Within HISS, the O_i-H_i associate in quartz (SiO2) [P3221] (M_tot = 1 μ_B at q = 0, M_tot = 0 μ_B at q = -1, metastable state at q = 0) (remark: other motions may carry the capture; the carrier moves to other atoms on the way, and a lower barrier may exist; one vibration describes it poorly; such barriers missed their lab check, and real ones can be far lower) is found to have a ΔEb for h⁺ capture (Marcus), initial charge state -1 of 0.05 eV. Within HSE06, a substitutional nitrogen impurity (N_O) in low-density (5.53 g cm⁻³) amorphous InGaZnO4 (Fermi level at Ec, reference states 1/2 N2 and 1/2 O2, first shell of the O site before defect formation: Ga 1.90 Å, Zn 2.02 Å, In 2.11 Å, Zn 2.12 Å) (remark: a learned potential made the glass; not checked against measurements, and a related check on crystals missed; one site in one model) is found to have an E^f (q = +1) of 5.50 eV and an E^f (q = -1) of 3.70 eV.